Within transition-state theory on r2SCAN+rVV10 (no better than guessing on published processes), the initial uptake of SnCl4 with no inhibitor on bare Si(100), with buckled dimers (p(2×2)) versus amorphous Si2N2O with 1.7 NH2, 3.4 OH and 3.4 NH per nm² (precursor at 10 Pa) (remark: this method missed its lab check on sticking probabilities; first steps on ideal surfaces, not a film's selectivity; one patch of a glass that a learned potential made; the slab has a lower form; this approach missed its lab check on selectivity; uptake on Si2N2O may be too high; uptake on bare Si may be too high) is found to have a log10 of the uptake rate on bare Si over that on Si2N2O (250 °C) of 2.0, a log10 of the uptake rate on bare Si over that on Si2N2O (400 °C) of 2.0 and a log10 of the uptake rate on bare Si over that on Si2N2O (550 °C) of 2.3.